Simulation summary

1T-CrSe2
functional: HSEsol
magnetic moment per atom: 0.8 Bohr magnetons per atom

ordered In0.5Ga0.5N (#115), +3% uniaxial strain along [110]
functional: PET-OMAD-S (machine-learned potential)
strain energy E_s: 4.519 meV per atom
stress along the uniaxial loading direction (positive for tension): 3.717 GPa

wurtzite ZnS (#186)
functional: PBEsol0
computed bandgap: 3.8 eV
measured: band gap 3.91 eV (2H, 2 K, gap at Gamma)

TaCo2Ag (#225)
functional: PBE
Fermi-surface average of v_F: 3.188 10⁵ m/s